a free-standing (112) film of 8 cation layers cut from tetragonal (P42/nmc) HfO2, indexed on a 3.6 × 3.6 × 5.2 Å cell, with 1 × (3 O replaced by 2 N) on each face per 36 Å² cell; r2SCAN+rVV10 (remark: not checked against measurements; the film left that phase as it relaxed, and what it became depends on the search); vertical distance from cation layer 1 to cation layer 2, counted from the face where the vacuum level is higher 1.478 Å; vertical distance from cation layer 2 to cation layer 3, counted from the face where the vacuum level is higher 1.926 Å; vertical distance from cation layer 3 to cation layer 4, counted from the face where the vacuum level is higher 1.942 Å; vertical distance from cation layer 4 to cation layer 5, counted from the face where the vacuum level is higher 1.925 Å; vertical distance from cation layer 5 to cation layer 6, counted from the face where the vacuum level is higher 1.940 Å; vertical distance from cation layer 6 to cation layer 7, counted from the face where the vacuum level is higher 1.928 Å